DFT results

* TaVB3 [Cmcm]: r2SCAN G 224 GPa, Young's modulus 536 GPa
* cubic CdSe [F-43m, No. 216]: r2SCAN G 15 GPa, Young's modulus 42 GPa; vs observed: CdSe (F-43m): Young's modulus = 53 GPa (film, on GaSb (211)B substrate, nanoindentation); CdSe (P63mc): shear modulus = 15 GPa (polycrystal, 298 K)
* Li4TiO4 [Cmcm]: r²SCAN+rVV10 G 46 GPa, Young's modulus 117 GPa
* orthorhombic LiNdTi2O6 [Pmc21, No. 26]: r²SCAN+rVV10 G 76 GPa, Young's modulus 195 GPa
* rhombohedral Li12Mg6Ga [R-3, No. 148]: r²SCAN+rVV10 G 14 GPa, Young's modulus 34 GPa
* orthorhombic Li2BaMg10 [Fmmm, No. 69]: r2SCAN G 14 GPa, Young's modulus 36 GPa
* monoclinic AgGe3Te4 [Pm, No. 6]: r2SCAN G 14 GPa, Young's modulus 38 GPa
* hexagonal KHgAs [P63/mmc, No. 194]: r²SCAN+rVV10 G 20 GPa, Young's modulus 49 GPa